Calculated properties

With r²SCAN, we obtain for manganese on the gallium site in cubic GaAs (-1 charge state with 5 unpaired e⁻) a Mn–As distance to the 4 nearest As neighbors of 2.49 angstrom and a longitudinal force constant ΦL(Mn–As) for the 4 As atoms nearest to Mn of 5.6 eV/Å².